Simulation summary

formula; space group; system; functional; remark; formation enthalpy [eV]
YbPb; P4/mmm; neutral missing Yb atom (v_Yb), 32-atom supercell, Pb-rich conditions; PBEsol; -; 0.40
Ba2GaTe4; P21/m; neutral Te vacancy (site 3 of 3), 28-atom cell, from the pure elements; HSE06; doubtful: it includes the strain energy of another functional's geometry; 0.66
SrIrZnGa; R3m; neutral Ir vacancy, 32-atom cell, from the pure elements; r²SCAN+rVV10; -; 1.29
MnBi2Te4; P-1; neutral missing Mn atom (v_Mn) (site 2 of 2), 28 atoms per supercell, pure elements as reference; optPBE-vdW; "not the ground state; doubtful: it includes the strain energy of another functional's geometry"; 0.66
Cs2TlCl5; I4mm; neutral missing Cs atom (v_Cs), 32 atoms per supercell, pure elements as reference; HSE06; doubtful: it includes the strain energy of another functional's geometry; 6.00
Ca5Bi3; P63/mcm; neutral Bi vacancy, 32-atom cell, Ca-rich; r²SCAN; -; 0.57
RuNi3Si4; R3; neutral Ni antisite on the Ru site (Ni_Ru), 32 atoms per supercell, pure elements as reference; optPBE-vdW; doubtful: it includes the strain energy of another functional's geometry; 0.70
Al8PAs5Sb2; Cm; neutral missing Al atom (v_Al) (site 3 of 8), 32 atoms per supercell, pure elements as reference; HSE06; doubtful: it includes the strain energy of another functional's geometry; 4.71